r2SCAN on r2SCAN+rVV10 geometries predicts that V-substituted 2H-WSe2 (P63/mmc, 12.5% of the W sublattice, 2.0×10²¹ dopants/cm³) (layered bulk, neutral dopants in a periodic supercell, undoped r2SCAN+rVV10 lattice parameters, without SOC) (remark: not checked against measurements; the mass is rough, as the band is strongly mixed) has a band velocity relative to the undoped band's (corrected for the array's band folding, at the Fermi surface) of 0.91. LAK on r2SCAN+rVV10 geometries predicts that 2H-MoTe2 (P63/mmc) with Ta on 12.5% of the Mo sites (1.6×10²¹ cm⁻³) (bulk layered crystal, periodic array of neutral dopants, at the undoped r2SCAN+rVV10 lattice, no spin-orbit coupling) (remark: not checked against measurements; the band is ill-defined at some k-points; the mass is rough, as the band is strongly mixed) has a band velocity relative to the undoped band's (corrected for the array's band folding, at the Fermi surface) of 0.95. HSE06 on r2SCAN geometries predicts that bulk BAs (F-43m) in which Si substitutes for 6.25% of the As (N_Si = 2.3×10²¹ cm⁻³) (periodic neutral impurities, r2SCAN lattice of the undoped host, spin-orbit coupling neglected) (remark: not checked against measurements) has a band velocity relative to the undoped band's (corrected for the array's band folding, at the Fermi surface) of 1, a spectral weight kept by the unfolded band (at the Fermi surface) of 90 %, a share of the band on Si (at the Fermi surface) of 5.8 % and a share of the band on the replaced atom before doping (at the Fermi surface) of 3.4 %. TASK on r2SCAN geometries gives ZnTe (F-43m) with Sb replacing 3.12% of the Te atoms (5.6×10²⁰ cm⁻³) (ordered neutral dopants, r2SCAN+rVV10 lattice parameters of the pristine host, spin-orbit coupling neglected) (remark: not checked against measurements) a band velocity relative to the undoped band's (corrected for the array's band folding, at the Fermi surface) of 0.98, a spectral weight kept by the unfolded band (at the Fermi surface) of 73 %, a share of the band on Sb (at the Fermi surface) of 16 % and a share of the band on the replaced atom before doping (at the Fermi surface) of 2.6 %. TASK on r2SCAN geometries predicts that cubic SrTiO3 (Pm-3m) doped with Cl on 4.17% of the O sites (2.1×10²¹ cm⁻³) (periodic neutral impurities, r2SCAN lattice of the undoped host, spin-orbit coupling neglected) (remark: not checked against measurements; forms that distort the whole host were lower) has a band velocity relative to the undoped band's (corrected for the array's band folding, at the Fermi surface) of 1.01, a spectral weight kept by the unfolded band (at the Fermi surface) of 91 %, a share of the band on Cl (at the Fermi surface) of 0.9 % and a share of the band on the replaced atom before doping (at the Fermi surface) of 0.1 %. r²SCAN predicts that substitutionally Cl-doped w-CdS (P6₃mc), Cl_S at 2.78% site fraction of the S sublattice, 5.5×10²⁰ cm⁻³ (ordered neutral dopants, r2SCAN+rVV10 lattice parameters of the pristine host, spin-orbit coupling neglected) (remark: not checked against measurements) has a band velocity relative to the undoped band's (corrected for the array's band folding, at the Fermi surface) of 0.99, a spectral weight kept by the unfolded band (at the Fermi surface) of 98 %, a share of the band on Cl (at the Fermi surface) of 1.5 % and a share of the band on the replaced atom before doping (at the Fermi surface) of 1.5 %. TASK on r2SCAN geometries gives CdTe (F-43m) with Sb replacing 6.25% of the Te atoms (9.0×10²⁰ cm⁻³) (ordered neutral dopants, r2SCAN+rVV10 lattice parameters of the pristine host, spin-orbit coupling neglected) (remark: not checked against measurements; the mass is rough, as the band is strongly mixed) a band velocity relative to the undoped band's (corrected for the array's band folding, at the Fermi surface) of 1.02. r²SCAN gives ZnO:Ti (P6₃mc) with [Ti] = 5.9×10²⁰ cm⁻³ (1.39% of Zn sites) (periodic neutral impurities, r2SCAN lattice of the undoped host, spin-orbit coupling neglected) (remark: not checked against measurements) a band velocity relative to the undoped band's (corrected for the array's band folding, at the Fermi surface) of 0.98, a spectral weight kept by the unfolded band (at the Fermi surface) of 96 %, a share of the band on Ti (at the Fermi surface) of 1.6 % and a share of the band on the replaced atom before doping (at the Fermi surface) of 0.6 %. r²SCAN predicts that InGaZnO4 (R3m) with I on 2.78% of the O sites (1.4×10²¹ cm⁻³) (crystal with Ga and Zn in separate layers, periodic array of neutral dopants, site beside 1 Ga and 3 Zn, at the undoped r2SCAN lattice, no spin-orbit coupling) (remark: not checked against measurements) has a band velocity relative to the undoped band's (corrected for the array's band folding, at the Fermi surface) of 1, a spectral weight kept by the unfolded band (at the Fermi surface) of 92 %, a share of the band on I (at the Fermi surface) of 1.6 % and a share of the band on the replaced atom before doping (at the Fermi surface) of 1.2 %. TASK on r2SCAN geometries gives cubic SrTiO3 (Pm-3m) with Cl on 2.08% of the O sites (1.0×10²¹ cm⁻³) (periodic array of neutral dopants, at the undoped r2SCAN lattice, no spin-orbit coupling) (remark: not checked against measurements; forms that distort the whole host were lower) a band velocity relative to the undoped band's (corrected for the array's band folding, at the Fermi surface) of 0.99, a spectral weight kept by the unfolded band (at the Fermi surface) of 95 %, a share of the band on Cl (at the Fermi surface) of 0.1 % and a share of the band on the replaced atom before doping (at the Fermi surface) of 0.0 %. LAK on r2SCAN geometries gives InSb (F-43m) with Sn replacing 3.12% of the In atoms (4.5×10²⁰ cm⁻³) (ordered neutral dopants, r2SCAN+rVV10 lattice parameters of the pristine host, spin-orbit coupling neglected) (remark: not checked against measurements) a band velocity relative to the undoped band's (corrected for the array's band folding, at the Fermi surface) of 1.07, a spectral weight kept by the unfolded band (at the Fermi surface) of 95 %, a share of the band on Sn (at the Fermi surface) of 8.6 % and a share of the band on the replaced atom before doping (at the Fermi surface) of 1.6 %. TASK on r2SCAN geometries gives CdTe (F-43m) with P replacing 3.12% of the Te atoms (4.5×10²⁰ cm⁻³) (ordered neutral dopants, r2SCAN+rVV10 lattice parameters of the pristine host, spin-orbit coupling neglected) (remark: not checked against measurements) a band velocity relative to the undoped band's (corrected for the array's band folding, at the Fermi surface) of 0.98, a spectral weight kept by the unfolded band (at the Fermi surface) of 93 %, a share of the band on P (at the Fermi surface) of 5.1 % and a share of the band on the replaced atom before doping (at the Fermi surface) of 2.6 %. LAK on r2SCAN geometries predicts that anatase TiO2 (I41/amd) with a 3.12% F fraction on the O sublattice (1.8×10²¹ cm⁻³) (periodic neutral impurities, r2SCAN lattice of the undoped host, spin-orbit coupling neglected) (remark: not checked against measurements) has a band velocity relative to the undoped band's (corrected for the array's band folding, at the Fermi surface) of 0.95, a spectral weight kept by the unfolded band (at the Fermi surface) of 97 %, a share of the band on F (at the Fermi surface) of 0.1 % and a share of the band on the replaced atom before doping (at the Fermi surface) of 0.1 %. r²SCAN gives 3C-SiC (F-43m) with Tl on 6.25% of the C sites (3.0×10²¹ cm⁻³) (periodic array of neutral dopants, at the undoped r2SCAN lattice, no spin-orbit coupling) (remark: not checked against measurements) a band velocity relative to the undoped band's (corrected for the array's band folding, valence band, at the level that one hole per dopant would reach) of 1, a spectral weight kept by the unfolded band (valence band, at the level that one hole per dopant would reach) of 55 %, a share of the band on Tl (valence band, at the level that one hole per dopant would reach) of 0.6 % and a share of the band on the replaced atom before doping (valence band, at the level that one hole per dopant would reach) of 4.5 %. HSE06 on r2SCAN geometries gives cubic BN (F-43m) doped with Ge on 1.56% of the N sites (1.3×10²¹ cm⁻³) (ordered doping, neutral 3m-symmetry centers, lattice parameters constrained to undoped r2SCAN values, excluding spin-orbit coupling) (remark: not checked against measurements; another form is close in energy, and other methods may prefer it) a band velocity relative to the undoped band's (corrected for the array's band folding, valence band, at the level that one hole per dopant would reach) of 0.85, a spectral weight kept by the unfolded band (valence band, at the level that one hole per dopant would reach) of 83 %, a share of the band on Ge (valence band, at the level that one hole per dopant would reach) of 1.1 % and a share of the band on the replaced atom before doping (valence band, at the level that one hole per dopant would reach) of 1.3 %.